We ran r2SCAN on Mg3NiIn3Ge2(10-10) (space group P-62m, hexagonal) (12.5 Å thick film) and found that its work function is 3.91 eV.
When ScZrRuCo(110) (space group F-43m, cubic) (11.2 Å thick film) is calculated with r2SCAN, the work function is 4.06 eV.
We ran r2SCAN+rVV10 on V11Fe(001) (space group Immm, orthorhombic) (18.6 Å thick film) and found that its work function is 4.97 eV.
We ran HSE03 on a (110) film of ZrNi2Ga (about 8 Å thick, with In for the outermost Ga) and found that its work function is 3.86 eV.
When a (10-10)-oriented film of Mg6La2Ge3 (≈7-Å-thick layer with the outermost Ge substituted by Si, indices in the ordered crystal's lattice basis) is calculated with v2-sregTM, the work function is 3.79 eV.
We ran HSE06 on the (11-20) surface of Ru2Ir2CuAl3 (space group R-3m) (8.4 Å film) and found that its work function is 4.91 eV.
When NiVO4(110) (space group C2/c, monoclinic) (4.5 Å thick film) is calculated with PBEsol, the work function is 6.73 eV.
We ran HSE06 on Ta2VMo3(110) (space group P4/mmm, tetragonal) (8.9 Å thick film) and found that its work function is 4.71 eV.